compound  symmetry  method  remark  magnetization M [μB/atom]
Zn3Bi  P-1  r²SCAN+rVV10  -  0.0
Tl5Si2  Imma  r2SCAN  -  0.0
PdTiO2  Pmma  r²SCAN+U  the magnetic order is undecided  0.0
Ni2FeAlV2O8  C2/m  r²SCAN+U  -  0.4
Ca3LaAs3  R3c  r2SCAN  -  0.0
V5Si3  P63/mcm  r2SCAN  the magnetic order is undecided  0.2
CeTiGe2  Pbcm  r2SCAN  -  0.0
CaNb3O8  Cm  r2SCAN  the magnetic order is undecided  0.1
CdFe6In6SnO21  P6_3/m  r²SCAN+U  -  0.0
Ni2MnTe6  P-31m  r²SCAN+rVV10  -  0.3
Ba2Zn2SiN4  C2/c  r2SCAN  -  0.0
CuCl2  I-42d  r²SCAN+U  -  0.0
Sc2Zr3O4N2I4  P-3m1  r²SCAN+rVV10  -  0.0
ZnNiSb2O5  P-1  r²SCAN+U+rVV10  -  0.0
Cu2Cr3TeS4  P6/mmm  r2SCAN  -  0.0
LaRu2  P6_3/mmc  r2SCAN  -  0.0
Cs5Ag5ZnAs4  P2/m  r²SCAN+rVV10  -  0.0
Pt2WO5  I4_1/a  r2SCAN  -  0.0
pyrochlore Bi2Ru2O7  -  r2SCAN  -  0.0
Rh2WO7  Pc  r²SCAN+rVV10  the magnetic order is undecided  0.1
YAl2Si2  P-3m1  r2SCAN  -  0.0
Co6Ni6H5  P-3m1  r2SCAN  the magnetic order is undecided  0.7
BaMoO3  Pn-3  r2SCAN  -  0.2
Mg2NiP2  P3  r²SCAN+rVV10  -  0.0